Simulation summary

According to HSE06 with spin-orbit coupling, Li<sub>3</sub>ScP<sub>2</sub> (P-3m1, no. 164) has an E<sub>inv</sub> (HSE06, negative for inverted bands) of 1.62 eV, an energy gap E<sub>g</sub> from HSE06 with spin-orbit interaction of 0.43 eV and a topologically nontrivial band gap calculated with HSE06 of 0.00 eV.

At the r2SCAN level, Ca2IrH6 (Fm-3m) shows a maximum zone-center phonon frequency without the nonanalytic correction of 1837 cm^-1, a lowest optical phonon frequency of 163 cm^-1 and a frequency of H vibrating in phase with its periodic images of 1153 cm^-1.

At the Boltzmann equation in PET-MAD (on a structure that the potential relaxed and DFT didn't) level, SrLaAlO<sub>4</sub> (I4mm, no. 107) (temperature: 600) shows a MFP below which phonons contribute 50% of κ<sub>lat</sub> at 600 K (ML potential, BTE) of 11.2 nm.

According to HSE06, KGeI<sub>3</sub> (Pnma, no. 62) has a calculated electronic band gap of 2.68 eV.